According to CCSD(T)//ωB97X-D3(BJ), the gas-phase abstraction WF6 + GeH3 → WF5 + GeH3F (remark: the same calculation in ωB97M-V missed its lab check on activation energies; strong spin-orbit coupling is left out; its basis overbinds saddles with such heavy atoms, so the barrier is probably too low) has an activation enthalpy ΔH‡ at 298 K for the doublet pathway from isolated reactants of 22.2 kJ mol⁻¹.